At the r²SCAN level, polar orthorhombic (Pca21) HfO2 with Si on 6.25% of the cation sites ((111) film at +1% biaxial strain, one quasi-random Hf30Si2O64 cell, single domain, axis 1 the long one and 3 along the polarization as counted from fluorite) (remark: not checked against measurements) shows an elastic constant C44 of 85 GPa, an elastic constant C55 of -23 GPa and an elastic constant C66 of 87 GPa.
At the GGA-PBEsol level, Ce-doped polar orthorhombic ZrO₂ (Pca2₁) with Ce on 6.25% of cation sites ((111) film at +2% biaxial strain, one quasi-random Zr30Ce2O64 cell, single domain, axis 1 the long one and 3 along the polarization as counted from fluorite) (remark: not checked against measurements) shows an elastic constant C44 of 72 GPa, an elastic constant C55 of 59 GPa and an elastic constant C66 of 95 GPa.
At the GGA-PBEsol level, La,Ce-codoped polar orthorhombic (Pca2_1) ZrO₂ with La on 12.5% and Ce on 6.25% of the cation sites and compensating vacancies on 3.12% of the O sites (stress-free, one quasi-random Zr26La4Ce2O62 cell, single domain, axis 1 the long one and 3 along the polarization as counted from fluorite) (remark: not checked against measurements; the polar phase is strongly distorted) shows an elastic constant C44 of 65 GPa, an elastic constant C55 of 56 GPa and an elastic constant C66 of 76 GPa.
At the r²SCAN level, Hf₀.₅Zr₀.₅O₂ (polar orthorhombic Pca2₁) doped with La on 6.25% of the cation sublattice and charge-balanced by vacancies on 1.56% of O sites ((111) film at -1% biaxial strain, one quasi-random Hf15Zr15La2O63 cell, single domain, axis 1 the long one and 3 along the polarization as counted from fluorite) (remark: not checked against measurements) shows an elastic constant C44 of 87 GPa, an elastic constant C55 of 76 GPa and an elastic constant C66 of 111 GPa.
According to HSE, polar orthorhombic (Pca21) Hf0.5Zr0.5O2 with Tm on 18.8% of the cation sites and compensating vacancies on 4.69% of the O sites (stress-free, one quasi-random Hf13Zr13Tm6O61 cell, single domain, axis 1 the long one and 3 along the polarization as counted from fluorite) (remark: not checked against measurements; the polar phase is strongly distorted) has an elastic constant C44 of 72 GPa, an elastic constant C55 of 60 GPa and an elastic constant C66 of 84 GPa.
According to r²SCAN, Hf₀.₅Zr₀.₅O₂ (polar orthorhombic Pca2₁) doped with Ca on 3.12% of the cation sublattice and charge-balanced by vacancies on 1.56% of O sites ((111) film at +2% biaxial strain, one quasi-random Zr16Hf15CaO63 cell, single domain, axis 1 the long one and 3 along the polarization as counted from fluorite) (remark: not checked against measurements) has an elastic constant C44 of 77 GPa, an elastic constant C55 of 57 GPa and an elastic constant C66 of 95 GPa.
At the r²SCAN level, Ce-doped polar orthorhombic ZrO₂ (Pca2₁) with Ce on 6.25% of cation sites (stress-free, one quasi-random Zr30Ce2O64 cell, single domain, axis 1 the long one and 3 along the polarization as counted from fluorite) (remark: not checked against measurements) shows an elastic constant C44 of 83 GPa, an elastic constant C55 of 78 GPa and an elastic constant C66 of 114 GPa.
At the DFT-LDA level, HfO₂ (polar orthorhombic Pca2₁) doped with Gd on 6.25% of the cation sublattice and charge-balanced by vacancies on 1.56% of O sites ((001) film at +1% biaxial strain, one quasi-random Hf30Gd2O63 cell, single domain, axis 1 the long one and 3 along the polarization as counted from fluorite) (remark: not checked against measurements) shows an elastic constant C44 of 88 GPa, an elastic constant C55 of 83 GPa and an elastic constant C66 of 118 GPa.
At the r²SCAN level, Ti-doped polar orthorhombic HfO₂ (Pca2₁) with Ti on 6.25% of cation sites ((111) film at +1% biaxial strain, one quasi-random Hf30Ti2O64 cell, single domain, axis 1 the long one and 3 along the polarization as counted from fluorite) (remark: not checked against measurements) shows an elastic constant C44 of 89 GPa, an elastic constant C55 of 68 GPa and an elastic constant C66 of 120 GPa.
According to r²SCAN+rVV10, polar Pca2₁ Hf₀.₅Zr₀.₅O₂ with anion-site N at 6.25% and charge-compensating O vacancies at 3.12% of the O sites (stress-free, one quasi-random Hf16Zr16O58N4 cell, single domain, axis 1 the long one and 3 along the polarization as counted from fluorite) (remark: not checked against measurements) has an elastic constant C44 of 76 GPa, an elastic constant C55 of 78 GPa and an elastic constant C66 of 105 GPa.
At the r²SCAN level, Al,Ga-codoped polar orthorhombic (Pca2_1) Hf₀.₅Zr₀.₅O₂ with Al on 6.25% and Ga on 6.25% of the cation sites and compensating vacancies on 3.12% of the O sites (stress-free, one quasi-random Hf14Zr14Al2Ga2O62 cell, single domain, axis 1 the long one and 3 along the polarization as counted from fluorite) (remark: not checked against measurements; the polar phase is strongly distorted) shows an elastic constant C44 of 67 GPa, an elastic constant C55 of 48 GPa and an elastic constant C66 of 77 GPa.
At the DFT-LDA level, ZrO₂ (polar orthorhombic Pca2₁) doped with In on 6.25% of the cation sublattice and charge-balanced by vacancies on 1.56% of O sites ((111) film at +2% biaxial strain, one quasi-random Zr30In2O63 cell, single domain, axis 1 the long one and 3 along the polarization as counted from fluorite) (remark: not checked against measurements) shows an elastic constant C44 of 75 GPa, an elastic constant C55 of 62 GPa and an elastic constant C66 of 99 GPa.